Computed values

amorphous InGaZnO₄ generated with a cooling rate of 270 K/ps, Ga atom (bonded to 4 O; 3.62 Å from the defect) at an O vacancy holding one H (charge -1; as H on metal; the missing O was bonded to 2 In and 1 Ga; nearest metals Zn at 1.7 Å, In at 2.0 Å, In at 2.5 Å, Zn at 3.0 Å and Ga at 3.5 Å) by LAK on r2SCAN geometries (remark: such values missed their lab check; a learned potential made the glass; it may ionize in a larger cell; metals trap two of the electrons, and in HSE06 such forms are almost never as stable as charge +1; the sign means little, as η is near 1) => ⁷¹Ga C_Q -17.4 MHz
gas-phase reaction HfBr4 + HF → HfFBr3 + HBr by CCSD(T)//PBE0-D3(BJ) => reaction enthalpy change, ΔH_rxn (298 K) -23.1 kJ/mol
Ga_Mo defect 2.4 Å beneath the Si-terminated hexagonal MoSi₂(101̄1) surface by BEEF-vdW on rescaled rev-vdW-DF2 geometries (remark: the same calculation in rev-vdW-DF2 missed its lab check on pure metals; metastable, as a structure with a displaced host atom lies lower) => substitutional impurity formation energy (μ_Ga set by gaseous GaH₃ minus 3/2 H₂, μ_Mo by bulk solid Mo) 1.86 eV, segregation energy ΔE_seg referenced to a like site 4.6 Å beneath the surface (negative values favour this site) -0.78 eV
C15 Al₂Lu, DFT-r2SCAN optimised crystal structure by PBEsol + Boltzmann transport with a constant mean free path (remark: not checked against measurements) => transverse orbital magnetoresistance Δρ/ρ at Bλ = 100 T nm (averaged over three axes) 1.4 %, transverse orbital magnetoresistance Δρ/ρ at Bλ = 1000 T nm (averaged over three axes) 41 %, longitudinal Lorentz-force magnetoresistance Δρ/ρ_0 (three-axis mean, B × mean free path = 100 T nm) 0.99 %, longitudinal Lorentz-force magnetoresistance Δρ/ρ_0 (three-axis mean, B × mean free path = 1000 T nm) 24 %
neutral Cu atom interacting with a neutral Br atom in vacuum, lowest-energy electronic solution found, vs. two non-interacting atoms by scalar-relativistic r2SCAN (remark: not checked against measurements) => pair potential V(r) at r = 0.6 Å 897.8 eV, pair potential V(r) at r = 0.7 Å 524.2 eV, pair potential V(r) at r = 0.8 Å 294.6 eV, pair potential V(r) at r = 0.9 Å 168.6 eV, pair potential V(r) at r = 1 Å 99.82 eV, pair potential V(r) at r = 1.1 Å 60.37 eV
niobium boride (NbB₂) in P6/mmm, No. 191, copper diffusion by exchange with a vacancy, replacing niobium, with a niobium-site vacancy as its partner by optB86b-vdW on r2SCAN geometries (remark: not checked against measurements) => solute–vacancy binding energy (positive = attractive) 0.10 eV
gaseous W(CO)5(PEt3) by ωB97M-V//PBE0-D3(BJ) => ground-state spin multiplicity (2S+1) 1
SiO₂/Si(001), Si atom (bonded to 3 O at 1.62 to 1.64 Å and 1 Si at 2.42 Å; 1.3 Å into the amorphous SiO2 from the interface) in a stack by PBEsol ΔSCF on HSE06 geometries (remark: atoms' shifts narrowly missed their lab check; one small model of the interface; the frozen core made Si's shifts 12% too large in test molecules; includes this model's interface dipole) => Si 2p binding energy shift relative to the average inside the Si layer 2.64 eV, initial-state (IS) term of the Si 2p core-level shift (CLS) with the mean line inside the Si taken as zero 1.42 eV, ΔBE(Si 2p) from final-state screening (vs. silicon interior average) 1.22 eV
gaseous MoCl3(OMe), name: trichloro(methoxo)molybdenum by B2GP-PLYP-D3(BJ)//ωB97X-D3(BJ) (remark: the singlet is spin-contaminated, so the true gap is probably about twice this) => singlet–triplet electronic energy gap (E_S − E_T) 0.36 eV
fcc Rh, rhodium-vacancy-assisted migration of rhodium-site copper, path: the lowest for long-range travel by r2SCAN => E_mig 1.62 eV
GaP in F-43m, coherent twin boundary on (111), a rotation twin, repeated every 34 Å by HSE06 on r2SCAN geometries (remark: not checked against measurements; a shift away from the gap comes only from the repetition) => calculated decrease in band gap 0.003 eV, valence band edge shift with respect to the perfect crystal 0.011 eV, ΔE_c relative to the perfect crystal (positive = higher in energy) 0.009 eV
neutral Mg atom interacting with a neutral Cl atom in vacuum, lowest-energy state found, classical scattering from the repulsive branch, as a function of c.m. collision energy by scalar-relativistic Hartree-Fock (remark: not checked against measurements) => σ_MT(E = 100 eV) 2.91 Å², σ_MT(E = 300 eV) 1.50 Å², σ_MT(E = 1000 eV) 0.689 Å², σ_MT(E = 3000 eV) 0.276 Å²
amorphous In-Zn oxide (In:Zn = 5:1), metal atom (of those within 4 Å) whose 1s level changes most at interstitial H (charge +1) by LAK on r2SCAN geometries (remark: such values missed their lab check, which had only other elements; a learned potential made the glass) => site-averaged magnitude of C_Q for ¹¹⁵In (5 sites with In in that position) 235 MHz, smallest absolute ¹¹⁵In quadrupole coupling constant C_Q among 5 sites where the atom is In 132 MHz, maximum magnitude of the ¹¹⁵In quadrupolar coupling constant C_Q over 5 In sites 311 MHz, site-to-site variation in the absolute ¹¹⁵In quadrupole coupling constant C_Q (1σ, 5 indium sites) 73 MHz
gas-phase bond fission of Mo(CF₃)F₅ yielding Mo(CF₃)F₄ + F by PBE0-D3(BJ)//ωB97X-D3(BJ) (remark: not checked against measurements) => bond dissociation energy at 0 K 3.36 eV
monoclinic HfO₂ in P2₁/c, No. 14, point defect P(Hf), net magnetization 0 μB (q = +1), 1 μB (q = 0), metastable geometry for q = 0 by HSE06 (remark: one charge is never the lowest (negative U); such values missed their lab check) => E(q = +1, R_eq of q = 0) − E(q = +1, R_eq of q = +1) 1.29 eV, Huang–Rhys factor in charge state +1, starting from the geometry of charge state 0 41, effective vibrational energy ħΩ of the charge +1 state along the +1/0 configuration coordinate 27 meV, effective vibrational energy ħΩ of the charge 0 state along the +1/0 configuration coordinate 25 meV
gas-phase dissociative ionization e⁻ + La(iPrCp) → La + iPrCp⁺ (rearranged) + 2 e⁻ by B2GP-PLYP-D3(BJ)//ωB97X-D3(BJ) (remark: not checked against measurements; a ground state's spin is unsure; spin-contaminated; an atom's spin-orbit lowering may be too small) => reaction threshold energy from thermochemistry at 0 K 11.25 eV
Co monomer on bare GaN(101̄0) by PBEsol (remark: the same calculation in r2SCAN+rVV10 missed its lab check on barriers; assumes that the spin changes freely along the path; functionals disagree on its spin) => ΔE_hop, easy direction 0.484 eV, second-lowest directional hopping barrier for surface diffusion 1.611 eV
H-passivated 2×1 Si(100) surface with each dimer atom capped by a single H, recoil ejection of SiH from the surface, T = 0 K, supercell area 1.18 nm², outward normal recoil of the whole SiH species, with its Si atom 1.39 Å deeper than the topmost atom and 3 Si–Si bonds to the surface by RPBE on r2SCAN geometries (remark: the same calculation in r2SCAN missed its lab check on differences between elements' cohesive energies) => frozen-fragment dissociation energy for loss of neutral SiH 6.42 eV
free-standing Hf₀.₅Zr₀.₅O₂ slab (parent phase: polar orthorhombic Pca21, orientation: (010), cation layers: 6), bare slab strained biaxially to +3%, with c as the polar axis and Hf planes alternating with Zr planes by r2SCAN+rVV10 (remark: not checked against measurements) => separation of cation layers 1 and 2 (layer 1 outermost, mean of the two faces) 2.183 Å, separation of cation layers 2 and 3 (layer 1 outermost, mean of the two faces) 2.655 Å, separation of cation layers 3 and 4 (layer 1 outermost, mean of the two faces) 2.257 Å
W adatom on W(1 ML)/Ru(0001), pseudomorphic by r2SCAN+rVV10 (remark: the added element's arrangement is assumed) => nearest-neighbor W distance at the saddle point of the minimum-barrier hop 2.44 Å, height h at the TS of the most favorable hop, above the top atom of the clean surface 1.85 Å, atoms-in-molecules (AIM) charge at the saddle point of the minimum-barrier hop -0.10 e, abs(m_s) of the adatom from Hirshfeld partitioning, saddle point of the lowest-barrier hop 0.00 μ_B
Al(CH₃)* + H* → Al* + CH₄* on the Al-terminated Al₃Ta(110) surface by harmonic transition-state theory on r2SCAN+rVV10//rev-vdW-DF2 (remark: the same calculation in rev-vdW-DF2 missed its lab check on barriers; a lower minimum lies just before the saddle) => log10 of the forward rate constant in site⁻¹ s⁻¹ at 200 °C and unit coverages -3.3, log10 of the forward rate constant in site⁻¹ s⁻¹ at 300 °C and unit coverages -0.5, log10 of the forward rate constant in site⁻¹ s⁻¹ at 400 °C and unit coverages 1.4
O vacancy holding two H in amorphous In-Zn oxide (In:Zn = 1:3), site mean by HSE06 (relaxed in HSE06) (remark: a learned potential made the glass; not checked against measurements; the RPA puts such levels lower in energy) => (+2/0) level's depth below the conduction band minimum -0.78 eV, E_CBM − ε(+2/0), with any energy-lowering hop made in each charge state -0.70 eV
tantalum arsenide (TaAs) in I4₁md, No. 109, freestanding 1.76 nm (001) film, asymmetric slab of 12 atomic layers, Ta-terminated top surface by RPBE on rescaled r2SCAN geometries => highest atom-resolved magnetic moment 0.70 μ_B, minimum local magnetic moment (negative if antiparallel to the largest) -0.01 μ_B, sum of local magnetic moments per 12-atom cell 0.74 μ_B
molybdenum cobalt boride (Mo₂CoB₂) in Immm, No. 71, r2SCAN-optimized geometry with lattice parameters a < b < c by HSE06 + Boltzmann transport with a constant mean free path (remark: the same calculation in r2SCAN missed its lab check) => n_H(295 K) from the magnitude of the mean Hall coefficient 4.19 ×10²² cm⁻³, Hall-effect mobility at 295 K per nm of carrier mean free path 1.44 cm²/Vs